DFT results

Q: What does r²SCAN give for aluminum incorporated on the magnesium sublattice in MgNiP (No. 129) (on 1 of 16 sublattice sites)?
A: The substitution energy is 0.58 eV.

Task: estimate the LDA result for magnesium incorporated on the lead sublattice in PbSe2 (No. 140) (on 1 of 8 sublattice sites) (remark: doubtful: it includes the strain energy of another functional's geometry).
Answer: substitution energy -1.05 eV

Task: estimate the HSE06 result for nickel incorporated on the ruthenium sublattice in RuB (No. 187) (on 1 of 18 sublattice sites) (remark: doubtful: it includes the strain energy of another functional's geometry).
Answer: substitution energy 1.64 eV

Task: estimate the HSE06 result for P substituting for S in Cu2GeS2Te (Imm2) (1 in 10).
Answer: substitution energy 1.59 eV

Task: estimate the GGA-PBEsol result for Sb substituting for Ir in Ti3IrO (I4/mcm) (1 in 8).
Answer: substitution energy 0.93 eV

Task: estimate the r2SCAN+rVV10 result for hydrogen incorporated on the nitrogen sublattice (site 1 of 7) in Zr3Ti3NbN7 (No. 8) (on 1 of 21 sublattice sites).
Answer: substitution energy 2.92 eV

Task: estimate the r²SCAN result for bismuth incorporated on the tin sublattice (6-fold site) in Sn4SbP2 (No. 166) (on 1 of 16 sublattice sites).
Answer: substitution energy 0.14 eV

Task: estimate the HSE06 result for In substituting for Sn in TlHSnF6 (P1) (1 in 4) (remark: doubtful: it includes the strain energy of another functional's geometry).
Answer: substitution energy 1.77 eV

Task: estimate the HSE06 result for chlorine incorporated on the oxygen sublattice in Sr2Ti2AsSbOF2 (No. 107) (on 1 of 4 sublattice sites).
Answer: substitution energy 4.14 eV

Q: What does HSE06 give for Cu substituting for Pd (site 2 of 4) in PtPd9Au2 (P4/mmm) (1 in 18) (remark: doubtful: the cells may differ in a second way, such as a distortion that only some of them made, so their differences needn't come from the stated change)?
A: The substitution energy is -0.45 eV.

Q: What does r²SCAN give for Mg substituting for Zn in Sr2ZnIn2 (C2/m) (1 in 6)?
A: The substitution energy is 0.22 eV.

Task: estimate the PET-OMat-S (machine-learned potential) result for gallium incorporated on the tin sublattice in Rh3Sn (No. 139) (on 1 of 8 sublattice sites).
Answer: substitution energy -0.20 eV